DFT results

## single Rh adatom on a free-standing pristine 1T-ZrS2 monolayer, adsorption geometry, 48-atom sheet under periodic boundary conditions
HSE06+rVV10 on r2SCAN+rVV10 geometries results
HOMO energy relative to the vacuum level on the atom's side: -6.34 eV
LUMO level, with the atom-side vacuum level as zero: -5.06 eV